Task: estimate the r2SCAN result for Zn<sub>4</sub>Rh<sub>4</sub>Y<sub>3</sub> in Immm, No. 71.
Answer: V<sub>zz</sub>(Zn) -1.97 ×10²¹ V/m², EFG asymmetry (Zn) 0.46, magnitude of e²qQ/h at the Zn site 5.82 MHz and max. NQR freq. (Zn) 1.68 MHz

Q: What does r2SCAN give for NbHf<sub>4</sub>ScSi<sub>4</sub> in P4/m, No. 83?
A: The V<sub>zz</sub>(Si) is 1.90 ×10²¹ V/m² and the EFG asymmetry (Si) is 0.39.

Q: What does r2SCAN give for ytterbium orthoaluminate in Pnma, No. 62?
A: The V<sub>zz</sub>(Al) is 0.53 ×10²¹ V/m², the EFG asymmetry (Al) is 0.39, the magnitude of e²qQ/h at the Al site is 1.87 MHz and the max. NQR freq. (Al) is 0.547 MHz.

Q: What does r2SCAN give for MnLiRb<sub>2</sub>H<sub>6</sub> in P-3m1, No. 164?
A: The V<sub>zz</sub>(H) is 0.72 ×10²¹ V/m², the EFG asymmetry (H) is 0.05, the magnitude of e²qQ/h at the H site is 0.050 MHz and the max. NQR freq. (H) is 0.038 MHz.

Q: What does r2SCAN give for PdIrHf<sub>2</sub> in C2/m, No. 12?
A: The V<sub>zz</sub>(Pd) is 7.11 ×10²¹ V/m², the EFG asymmetry (Pd) is 0.72, the magnitude of e²qQ/h at the Pd site is 113 MHz and the max. NQR freq. (Pd) is 31.4 MHz.

Task: estimate the r²SCAN+rVV10 result for C17H19NO2S in Cc.
Answer: V<sub>zz</sub>(N) -3.53 ×10²¹ V/m², EFG asymmetry (N) 0.75, magnitude of e²qQ/h at the N site 1.74 MHz, max. NQR freq. (N) 1.63 MHz, V<sub>zz</sub>(S) 17.7 ×10²¹ V/m² and EFG asymmetry (S) 0.82

Q: What does r²SCAN+U give for Sr2CrO4 in Pna21?
A: The V<sub>zz</sub>(Cr) is 2.18 ×10²¹ V/m², the EFG asymmetry (Cr) is 0.67, the magnitude of e²qQ/h at the Cr site is 7.92 MHz and the max. NQR freq. (Cr) is 4.25 MHz.

Q: What does r²SCAN+U give for Cu<sub>2</sub>CeTlCl<sub>8</sub> in Cmmm, No. 65?
A: The V<sub>zz</sub>(Tl) is -7.94 ×10²¹ V/m², the EFG asymmetry (Tl) is 0.08, the V<sub>zz</sub>(Cu) is -12.5 ×10²¹ V/m², the EFG asymmetry (Cu) is 0.01, the magnitude of e²qQ/h at the Cu site is 66.7 MHz and the max. NQR freq. (Cu) is 33.3 MHz.

Task: estimate the r2SCAN result for La3CoGa3Ge2 in P-62m.
Answer: V<sub>zz</sub>(Ge) -14.6 ×10²¹ V/m², EFG asymmetry (Ge) 0.00, magnitude of e²qQ/h at the Ge site 69.1 MHz and max. NQR freq. (Ge) 11.5 MHz

Task: estimate the r2SCAN result for TiCe<sub>3</sub>Na<sub>3</sub>S<sub>8</sub> in R-3m, No. 166.
Answer: V<sub>zz</sub>(Na) 0.25 ×10²¹ V/m², EFG asymmetry (Na) 0.93, magnitude of e²qQ/h at the Na site 0.625 MHz, max. NQR freq. (Na) 0.355 MHz, V<sub>zz</sub>(Ti) -0.62 ×10²¹ V/m² and EFG asymmetry (Ti) 0.00

Q: What does r²SCAN+rVV10 give for Al<sub>2</sub>ZnI<sub>8</sub> in C2/m, No. 12?
A: The V<sub>zz</sub>(Zn) is 3.08 ×10²¹ V/m², the EFG asymmetry (Zn) is 0.11, the magnitude of e²qQ/h at the Zn site is 9.09 MHz, the max. NQR freq. (Zn) is 2.72 MHz, the V<sub>zz</sub>(Al) is 1.05 ×10²¹ V/m² and the EFG asymmetry (Al) is 0.92.

Task: estimate the r²SCAN+U result for ZnCr<sub>2</sub>P<sub>2</sub>O<sub>8</sub> in C2/c, No. 15.
Answer: V<sub>zz</sub>(Zn) -10.8 ×10²¹ V/m², EFG asymmetry (Zn) 0.61, magnitude of e²qQ/h at the Zn site 31.9 MHz and max. NQR freq. (Zn) 9.00 MHz